hybrid DFT (HSE06) gives F6 Ga1 Tl1 (R-3) a theoretical band gap of 4.9 eV.

hybrid DFT (HSE06) gives Cd1 Hg3 Te4 (Amm2) a theoretical band gap of 0.2 eV.

DFT (LDA) gives Cd4 Se2 Sn1 Te3 (R3m) a theoretical band gap of 0.0 eV.

hybrid DFT (HSE06) predicts that Cd1 Mn2 O6 Ti1 (R3) (on the lattice of CdMn2SnO6) has a theoretical band gap of 2.2 eV.

hybrid DFT (HSE06) gives Ag2 Ga2 Mg2 S3 Se3 (P1) a theoretical band gap of 1.6 eV.

mBEEF predicts that Ga3 La1 Ni1 (I4mm) has a theoretical band gap of 0.0 eV.

hybrid DFT (HSE06) predicts that wurtzite CdS (P63mc) has a theoretical band gap of 2.2 eV. Measurements on CdS (P63mc) find a band gap of 2.42 eV (wurtzite, at Γ).

OFR2 gives Cd2 Hg1 Mg2 Te5 (Imm2) (+1.6% biaxial strain in the (100) plane, other dimensions held) a theoretical band gap of 1.0 eV.

r2SCAN-L predicts that C1 N5 Nb5 Ti1 (P3m1) has a theoretical band gap of 0.0 eV.

hybrid DFT (HSE06) predicts that Al1 In1 S1 Te1 (Pm) (+1% biaxial strain in the (001) plane) has a theoretical band gap of 1.5 eV.

DD-RSH-CAM predicts that C1 Cd1 N2 (I-42d) has a theoretical band gap of 5.2 eV.

r2SCAN+D4 predicts that Cd3Zn4Se7 (R3m) (-2% biaxial strain in the (0001) plane) has a theoretical band gap of 1.2 eV.

HISS gives Ga1 Hf2 O1 (R3m) a theoretical band gap of 0.0 eV.

rev-vdW-DF2 gives Co4 Sc1 Zn1 (F-43m) (+4.5% uniaxial strain along [111]) a theoretical band gap of 0.0 eV.

DFT (r2SCAN) predicts that wolframite NiWO4 (-0.75% biaxial strain in the (010) plane) (remark: not the ground state) has a theoretical band gap of 1.7 eV. Measurements on unstrained NiWO4 (wolframite, P2/c) find a band gap of 2.97 eV.

hybrid DFT (HSE06) predicts that SiGe (R-3m) (+2% biaxial strain in the (11-20) plane) has a theoretical band gap of 0.8 eV. Experiment gives Si0.5Ge0.5 (alloy, amorphous) an optical gap of 1.43 eV (film, hydrogenated a-Si,Ge:H, about 50 at.% Ge, magnetron sputtered, Tauc plot).